Formula, Symmetry, System, Theory, Remark, Result
amorphous In-Ga-Zn oxide (In:Ga:Zn = 5:1:3), -, "O atom (bonded to 2 In and 2 Zn; 3.43 Å from the defect) at interstitial H (charge -1; as a hydroxyl; nearest metals Zn at 2.5 Å, Zn at 2.8 Å, In at 2.8 Å, In at 2.8 Å and Zn at 2.8 Å)", DFT-r2SCAN, "such values missed their lab check; a learned potential made the glass; it may ionize in a larger cell; metals trap two of the electrons, and in HSE06 such forms are almost never as stable as charge +1; includes a lasting rearrangement of the glass; the sign means little, as η is near 1", quadrupole coupling C_Q of ¹⁷O -2.38 MHz; field-gradient asymmetry η 0.96
Pd substituting for one Si atom at a depth of 3.3 Å in Ni/Si-terminated NiSi(010), -, axes b < a < c, rev-vdW-DF2, -, height of Pd above the clean surface's top atoms -3.02 Å; displacement of Pd from the lattice site 0.43 Å; distance from Pd to the nearest Si 2.43 Å; distance from Pd to the nearest Ni 2.56 Å; Bader charge of Pd -0.39 e; largest displacement of a host atom 0.74 Å
alpha-Al2O3, R-3c, "Ca on Al's site next to Si on Al's site, in its lowest form at each charge", DFT-HSE06, its two charges lie on unlike sites or axes; not checked against measurements, transition level above the valence band top at a hydrostatic volume change of -1.5% (0/-2) 7.526 eV; transition level above the valence band top at a hydrostatic volume change of +1.5% (0/-2) 7.205 eV; transition level above the valence band top at -2% biaxial strain in the (001) plane (0/-2) 7.688 eV; transition level above the valence band top at +2% biaxial strain in the (001) plane (0/-2) 6.790 eV; transition level above the valence band top at -1% strain under uniaxial stress along [100] in the most favourable orientation (0/-2) 7.413 eV; transition level above the valence band top at +1% strain under uniaxial stress along [100] in the most favourable orientation (0/-2) 7.252 eV
supported Zn cluster of 6 atoms on α-SiO2(101) (cristobalite) with 4.9 single SiOH/nm², -, unreacted with the surface, HSE06+D3(BJ)//r2SCAN+rVV10, the same calculation in r2SCAN+rVV10 missed its lab check; the flat form isn't level, energy of the heaped or upright form less the flat-lying form -0.28 eV
TaP, I41md, "free-standing 0.57 nm thick (001) film, 4 atomic layers, unlike faces with the top one Ta-terminated, with 9 O atoms/nm² adsorbed in an ordered layer on the top face", PBEsol on rescaled r2SCAN geometries, not checked against measurements, "adsorption energy per O atom (against ½ O2, negative if bound, without zero-point energy) -4.74 eV"
an As vacancy with added F near the interface of Al2O3 on In-terminated InAs(001), -, "2.0 Å into the InAs from interface 1, the upper cation-terminated (001) face of InAs against Al2O3", HISS, one site in one model; a nearby site is lower; a lower state of another sort isn't counted; includes a wider rearrangement of the stack; the defect moves or rebonds away from this site; its depth differs with its charge; not checked against measurements, binding energy (positive if bound) relative to a free F atom (charge +1 before and after) 3.59 eV; binding energy (positive if bound) relative to a free F atom (Fermi level at the CBM of InAs) 3.86 eV
hexagonal B2 Nb1, No. 191, "Si diffusion via vacancies, on Nb's site, paired with a vacancy of Nb", RPBE on r2SCAN geometries, the same calculation in r2SCAN missed its lab check; a structure wasn't relaxed in its final electronic state; an upper bound, activation energy of diffusion at a fixed vacancy concentration 3.52 eV
"AlN(0001) surface precovered with 3/4 ML NH2 and 1/4 ML NH3 atop Al, with 4.0 HCl per nm² then adsorbed", -, 1.00 nm² cell, r2SCAN+rVV10, from a provisional projection; the polar slab has an unscreened field, mean ICOHP of the intact back bonds to N before the modification (surface Al bonded to 1 Cl of the added atoms) -5.56 eV; mean ICOHP of the intact back bonds to N after the modification (surface Al bonded to 1 Cl of the added atoms) -5.65 eV
4H-SiC, -, "F–Ti defect pair (F_i–Ti_Si), 4H polytype, charge +1, on the Si site with 4 C at 1.88 to 1.89 Å, atom: C with 1 F at 1.45 Å and 3 Si at 1.87 Å, 1.4 Å from the defect", r2SCAN ΔSCF, such values missed their lab check, core-level C 1s binding-energy shift (relative to the same site in the perfect crystal) 2.57 eV; core-level C 1s binding-energy shift (relative to the mean over C's sites in the perfect crystal) 2.60 eV; initial-state part of the C 1s shift (relative to the same site in the perfect crystal) 2.17 eV; final-state (screening) part of the C 1s shift (relative to the same site in the perfect crystal) 0.40 eV
amorphous 2:1:3 indium-gallium-zinc oxide, -, "Zn atom (bonded to 4 O; to 5 O without the defect; 2.47 Å from the defect) at an O vacancy holding two H (charge 0; as two H on metals; the missing O was bonded to 3 In and 1 Zn; nearest metals In at 2.0 Å, In at 2.1 Å, Zn at 2.5 Å, In at 2.6 Å and Zn at 3.2 Å)", DFT-r2SCAN, not checked against measurements; a learned potential made the glass; with the core hole its sign may differ, initial-state Zn 1s binding-energy shift (relative to its element's mean in the defect-free film) 0.15 eV; initial-state Zn 1s binding-energy shift (relative to the same atom without the defect) 0.23 eV
O2* dissociation to 2 O* on Ir(111) + 2.5 Me-amd/nm², -, "1.61 nm² cell, Me-amd: N,N'-dimethylacetamidinate", rev-vdW-DF2, this method missed its lab check on clean surfaces' barriers; any barrier to entering the layer is left out, energy of the transition state relative to the gas-phase reactant -1.87 eV
polar orthorhombic (Pca21) HfO2 with Gd on 12.5% of the cation sites and compensating vacancies on 3.12% of the O sites, -, "clamped to the polar phase's (001) plane at -2% biaxial strain, in its own lowest orientation, one quasi-random Hf28Gd4O62 cell", DFT (LDA), not checked against measurements, shortest edge of the pseudocubic cell 4.923 Å; middle edge of the pseudocubic cell 5.094 Å; longest edge of the pseudocubic cell 5.239 Å